Calculated properties

1. RhAuCu4 (F-43m), neutral rhodium-site vacancy (VRh), 24-atom supercell: r2SCAN average outward breathing displacement of the defect's nearest neighbours -0.008 Å, max. displacement of host atoms 0.105 Å
2. orthorhombic TiNiSi (Pnma), neutral Ti vacancy, 24-atom cell: r2SCAN average outward breathing displacement of the defect's nearest neighbours -0.027 Å, max. displacement of host atoms 0.123 Å
3. Sr3MgY3S8 (R-3m), neutral Y vacancy, 30-atom cell: r2SCAN average outward breathing displacement of the defect's nearest neighbours 0.114 Å, max. displacement of host atoms 0.187 Å
4. Mg15Si (P-6m2), neutral magnesium-site vacancy (VMg) (site 2 of 5), 48-atom supercell: r2SCAN average outward breathing displacement of the defect's nearest neighbours -0.036 Å, max. displacement of host atoms 0.119 Å
5. AgAl5 (P4/mmm), neutral aluminum-site vacancy (VAl) (site 3 of 3), 24-atom supercell: r2SCAN average outward breathing displacement of the defect's nearest neighbours -0.031 Å, max. displacement of host atoms 0.071 Å
6. ordered Zr0.5Ti0.5Pd7 (P4/mmm), neutral palladium-site vacancy (VPd) (site 4 of 5), 32-atom supercell: r2SCAN average outward breathing displacement of the defect's nearest neighbours -0.049 Å, max. displacement of host atoms 0.079 Å
7. InAlB2N4 (Pmm2), neutral B vacancy, 32-atom cell: r2SCAN average outward breathing displacement of the defect's nearest neighbours 0.496 Å, max. displacement of host atoms 0.586 Å
8. ordered Sn0.4Ge0.6 (I4_1), neutral germanium on the tin site (GeSn), 30-atom supercell: r2SCAN average outward breathing displacement of the defect's nearest neighbours -0.133 Å, max. displacement of host atoms 0.137 Å
9. Ti6MoCu (I4/mmm), neutral copper-site vacancy (VCu), 32-atom supercell: r2SCAN average outward breathing displacement of the defect's nearest neighbours -0.086 Å, max. displacement of host atoms 0.112 Å
10. In2Ga2SSe3 (P3m1), neutral selenium-site vacancy (VSe) (site 5 of 6), 48-atom supercell: r2SCAN+D3(BJ) average outward breathing displacement of the defect's nearest neighbours -0.261 Å, max. displacement of host atoms 0.496 Å
11. CaPbTi2O6 (P4mm), neutral Pb-on-Ca antisite, 40-atom cell: r2SCAN (remark: doubtful: the result may have an error that comes from the set-up or the analysis) average outward breathing displacement of the defect's nearest neighbours 0.002 Å
12. MgFeRhPt (F-43m), neutral magnesium-site vacancy (VMg), 32-atom supercell: PBEsol average outward breathing displacement of the defect's nearest neighbours -0.103 Å, max. displacement of host atoms 0.107 Å
13. Mg2Zn3SSe4 (R3m), neutral Se vacancy (next to 4 Mg), 40-atom cell: r2SCAN average outward breathing displacement of the defect's nearest neighbours -0.267 Å, max. displacement of host atoms 0.292 Å
14. MgHg2ZnTe4 (R3m), neutral mercury-site vacancy (VHg) (site 2 of 2), 32-atom supercell: r2SCAN average outward breathing displacement of the defect's nearest neighbours -0.251 Å, max. displacement of host atoms 0.262 Å
15. In4Ga3P6As (Imm2), neutral phosphorus-site vacancy (VP) (site 3 of 6), 28-atom supercell: r2SCAN average outward breathing displacement of the defect's nearest neighbours -0.266 Å, max. displacement of host atoms 0.275 Å
16. InGa3Te2Se2 (R3m), neutral indium-site vacancy (VIn), 32-atom supercell: r2SCAN+D3(BJ) average outward breathing displacement of the defect's nearest neighbours -0.082 Å, max. displacement of host atoms 0.638 Å
17. ordered Ta0.25Nb0.75N (Amm2), neutral tantalum on the niobium site (TaNb) (site 2 of 3), 24-atom supercell: r2SCAN average outward breathing displacement of the defect's nearest neighbours -0.015 Å, max. displacement of host atoms 0.016 Å
18. TiSn3S6Se2 (C2), neutral sulfur-site vacancy (VS) (site 1 of 3), 24-atom supercell: r2SCAN average outward breathing displacement of the defect's nearest neighbours 0.065 Å, max. displacement of host atoms 0.456 Å
19. Sr3Ni4Ge4 (I-43m), neutral Sr vacancy, 33-atom cell: r2SCAN average outward breathing displacement of the defect's nearest neighbours -0.114 Å, max. displacement of host atoms 0.195 Å
20. Y2CrPt3Si4 (P-4m2), neutral platinum-site vacancy (VPt) (5-fold site), 30-atom supercell: r2SCAN average outward breathing displacement of the defect's nearest neighbours -0.225 Å, max. displacement of host atoms 0.292 Å
21. AgGa7 (Fm-3m), neutral silver on the gallium site (AgGa) (next to 2 Ag and 10 Ga), 32-atom supercell: PBEsol average outward breathing displacement of the defect's nearest neighbours -0.019 Å, max. displacement of host atoms 0.070 Å
22. SnSi7C2 (Cm), neutral Si vacancy (site 7 of 7), 30-atom cell: r2SCAN average outward breathing displacement of the defect's nearest neighbours -0.426 Å, max. displacement of host atoms 0.570 Å
23. BaTiV2O8 (C2/m), neutral vanadium on the titanium site, 48-atom supercell: r2SCAN average outward breathing displacement of the defect's nearest neighbours -0.036 Å, max. displacement of host atoms 0.065 Å
24. BaGa2B2O7 (Cmcm), neutral B vacancy, 24-atom cell: r2SCAN average outward breathing displacement of the defect's nearest neighbours 0.149 Å, max. displacement of host atoms 0.413 Å
25. Al5Ge (Cmmm), neutral germanium-site vacancy (VGe), 36-atom supercell: r2SCAN average outward breathing displacement of the defect's nearest neighbours -0.068 Å, max. displacement of host atoms 0.126 Å
26. RuIrPd (P3m1), neutral Pd vacancy (site 1 of 2), 54-atom cell: r2SCAN average outward breathing displacement of the defect's nearest neighbours -0.041 Å, max. displacement of host atoms 0.055 Å
27. Al6N2P3As (Cm), neutral P vacancy (site 2 of 3), 36-atom cell: r2SCAN average outward breathing displacement of the defect's nearest neighbours -0.167 Å, max. displacement of host atoms 0.355 Å
28. Zr2MnZn (P4/mmm), neutral zirconium on the zinc site (ZrZn), 32-atom supercell: r2SCAN average outward breathing displacement of the defect's nearest neighbours 0.074 Å, max. displacement of host atoms 0.076 Å
29. CsBi2Br7 (P-1), neutral bromine-site vacancy (VBr) (site 4 of 7), 40-atom supercell: HSE06 average outward breathing displacement of the defect's nearest neighbours -0.138 Å, max. displacement of host atoms 0.358 Å
30. Pd7Ag (Fm-3m), neutral palladium-site vacancy (VPd) (next to 2 Ag and 10 Pd), 32-atom supercell: r2SCAN average outward breathing displacement of the defect's nearest neighbours -0.042 Å, max. displacement of host atoms 0.075 Å
31. Zr3CuAl3Ge2 (P-62m), neutral aluminum on the germanium site (AlGe), 27-atom supercell: r2SCAN average outward breathing displacement of the defect's nearest neighbours 0.000 Å, max. displacement of host atoms 0.026 Å
32. LaSc3Al8 (Cm), neutral Al vacancy (site 4 of 4), 36-atom cell: r2SCAN average outward breathing displacement of the defect's nearest neighbours 0.003 Å, max. displacement of host atoms 0.144 Å